Calculated properties

With DFT (r2SCAN), we obtain for tetragonal Sc5SiS4 (I4/m, #87) a superconducting critical temperature T_c at μ* = 0.10 of 0.53 K and a superconducting critical temperature T_c at μ* = 0.16 of 0.00 K.
Calculations on monoclinic Sb2AsS2 (C2/m, #12) with DFT (r2SCAN) yield a dimensionless Fröhlich hole–LO-phonon coupling strength of 0.95 and an electron Fröhlich coupling constant of 0.84.